Simulation summary

Q: What does vdW-DF2 give for SiMe2(NMe2)2 adsorbed on bare TiN(111), ending in Ti (coverage 1.08 per nm², reacted: split into SiC4H10N (on Ti), 2 × H (on Ti) and C2H6N (on Ti), 1 Si-N and 2 C-H bonds opened) (remark: the same calculation in r2SCAN+rVV10 missed its lab check; other products may be lower)?
A: The reactive adsorption energy relative to the gas-phase molecule (negative = exothermic) is -4.88 eV.

Task: estimate the RPBE-D3//r2SCAN+rVV10 result for Si2Cl6 adsorbed on hydroxylated bixbyite In2O3(111), with 3.4 bridging OH per nm² (coverage 0.56 per nm², reacted: split into SiCl2 (on O), SiOCl3 (with O from the surface, unbound) and Cl (on In), 1 Si-Si and 2 Si-Cl bonds opened and 1 Si-Cl bond formed) (remark: not checked against measurements; electrons probably enter the slab's conduction band, so it's sensitive to the cell and method; other products may be lower).
Answer: reactive adsorption energy relative to the gas-phase molecule (negative = exothermic) -3.73 eV

Task: estimate the r2SCAN+rVV10 result for CF₂ adsorbate on an InP(100)-(2×2) slab ending in P dimers that each hold one H atom (coverage 0.72 per nm², reacted: its C on 2 P, inserted into a surface bond, and in the surface 1 P-P bond opened) (remark: not checked against measurements; other products may be lower).
Answer: reactive adsorption energy relative to the gas-phase molecule (negative = exothermic) -2.28 eV

Task: estimate the RPBE-D3//r2SCAN+rVV10 result for acetylacetone (enol) adsorbed on bare anatase TiO2(001) (coverage 0.78 per nm², reacted: split into C5H7O2 (on O and Ti) and H (on O), 1 O-H bond opened) (remark: the real surface's reconstruction is left out; the surface is metastable, as it has a lower form; other products may be lower).
Answer: reactive adsorption energy relative to the gas-phase molecule (negative = exothermic) -2.33 eV